With revTPSS, we obtain for BaSr$_{2}$V$_{2}$O$_{8}$ (space group R3m) an average electron effective mass of 2.11 m0.
Calculations on Hf$_{2}$SnPtS$_{8}$ (space group C2/m) with PBEsol yield an average electron effective mass of 0.40 m0.
Calculations on RbCaIrH6 (space group F-43m) with r2SCAN yield an average electron effective mass of 0.67 m0.
Calculations on LiAgS (space group F$\bar{4}$3m) with r2SCAN yield an average electron effective mass of 0.17 m0.